Within ωB97M(2)//PBE0-D3(BJ), the gas-phase reaction Al(CH3)2Cp → Al(CH2)Cp + CH4 (remark: the same calculation in ωB97M-V missed its lab check on main-group barriers) is found to have an activation enthalpy at 298 K (one step) of 312.5 kJ/mol. Within ωB97M-V//ωB97X-D3(BJ), the reaction AlF$_3$(g) + SiHCl$_3$(g) → Al(SiCl$_3$)F$_2$(g) + HF(g) (remark: not checked against measurements; the saddle lies below the separated products) is found to have an activation enthalpy at 298 K (from separated reactants, singlet path) of 167.8 kJ/mol. Within PBE0-D3(BJ), the gas-phase reaction InH2Ph → InH + C6H6 (remark: not checked against measurements) is found to have an activation enthalpy at 298 K (one step) of 218.9 kJ/mol and an activation entropy at 298 K and 1 bar (one step) of 11 J/(mol K). the gas-phase reaction AlH2I → AlI + H2 was studied in RPBE//PBE0-D3(BJ) (remark: the same calculation in ωB97M-V missed its lab check on main-group barriers), where its activation enthalpy at 298 K (one step) equals 260.5 kJ/mol.